DFT results

* LaGaTeSe (Pmc21): HISS polycrystalline longitudinal sound velocity 4.184 km s⁻¹, polycrystalline transverse sound velocity 2.488 km s⁻¹, Debye temperature Θ_D from the average sound velocity 274.1 K
* HfSe2 (No. 166), at 1 GPa: HSE06+D3 average volume per atom 25.1 Å³/atom
* Sr2AlNbO6 (No. 87): MS1 (remark: doubtful) orientationally averaged effective hole mass (harmonic average) 1.166 mₑ
* CaLa2Zn (P4/mmm): r2SCAN ρλ figure of merit for c-axis transport 19.84 10⁻¹⁶ Ω m²
* Ag3Cu (No. 139): HSE06 (remark: without LO-TO splitting) highest-frequency Γ mode without LO–TO splitting 170 cm-1
* ordered MgS0.2Se0.8 (No. 139), -0.75% biaxial strain in the (001) plane: LDA mean clamped-ion dielectric constant 6.497, directionally averaged long-wavelength refractive index 2.549, optical birefringence (extraordinary minus ordinary) 0.003
* Hf2SiPTe2 (No. 115): HSE06+D3(BJ) formation energy per atom -1.01 eV per atom
* ordered Mg0.75Zn0.25Te (No. 25): PET-MAD-S 1.6 (machine-learned potential) average volume per atom 32.4 Å³/atom
* ordered Hf0.5Ti0.5Mo3 (No. 65): SOGGA N(E) within ~0.2 eV of E_F 0.773 states/eV per atom
* PdAuIn2 (P-3m1), -1.5% biaxial strain in the (0001) plane: PET-OMat-S (machine-learned potential) softest optical mode frequency at q = 0 (negative if unstable) 81.91 cm-1
* K3RbCl4F4 (No. 38): SevenNet-l3i5 (machine-learned potential) polycrystalline transverse sound velocity 1.500 km s⁻¹, Debye temperature Θ_D from the average sound velocity 173.5 K
* V (No. 223): HISS N(E) within ~0.4 eV of E_F 0.709 states/eV per atom, highest phonon frequency at q = 0 for the cell used in the calculation 380.5 cm-1
* ordered GaAs0.5Sb0.5 (No. 8), +3% uniaxial strain along [100], other dimensions held: r2SCAN (remark: without LO-TO splitting) highest-frequency Γ mode without LO–TO splitting 244 cm-1
* Ba2Bi2O2S3 (C2/m), -2.25% biaxial strain in the (100) plane: r2SCAN0 computed direct gap E_g,dir 3.276 eV
* ordered AlP0.25As0.75 (No. 115): GFN1-xTB (tight binding) bulk modulus B_0 69 GPa
* stannite CuZn2InS4 (I-42m): PET-MAD-S 1.6 (machine-learned potential) softest optical mode frequency at q = 0 (negative if unstable) 77.10 cm-1
* Cu2HgSnTe4 (No. 121), +1.5% biaxial strain in the (001) plane: r2SCAN+D3(BJ)-ATM average volume per atom 30.2 Å³/atom
* GeGaSbSe (No. 156): rVV10 softest optical mode frequency at q = 0 (negative if unstable) 47.38 cm-1
* WMnNiAl (No. 216), +4.5% shear strain between [001] and [110]: r2SCAN softest optical mode frequency at q = 0 (negative if unstable) 174.1 cm-1
* anticotunnite Li2O, +1.6% uniaxial strain along [100], other dimensions held: PBEsol computed direct gap E_g,dir 5.573 eV
* ScMg3AlO6 (No. 160): PBEsol C13 95.57 GPa, C33 250.5 GPa, C44 55.05 GPa, Poisson's ratio (Voigt–Reuss–Hill average) 0.319, polycrystalline longitudinal sound velocity 8.454 km s⁻¹, polycrystalline transverse sound velocity 4.355 km s⁻¹
* Sn2Ge9C (P3m1): SevenNet-0 (machine-learned potential) (remark: doubtful: it relaxed to a cell whose proportions differ from the given one's by over 8%) C44 10.87 GPa, Poisson's ratio (Voigt–Reuss–Hill average) 0.418, empirical Vickers hardness estimate 1.194 GPa, polycrystalline longitudinal sound velocity 3.245 km s⁻¹, polycrystalline transverse sound velocity 1.215 km s⁻¹, Debye temperature Θ_D from the average sound velocity 143.7 K
* Nb2GaC MAX phase (No. 194), +2.4% biaxial strain in the (10-10) plane, other dimensions held: CHGNet 0.3.0 (machine-learned potential) (remark: without LO-TO splitting) highest-frequency Γ mode without LO–TO splitting 421 cm-1
* Cs2SCl4Br2 (I4/mmm): PBEsol ε_s 8.0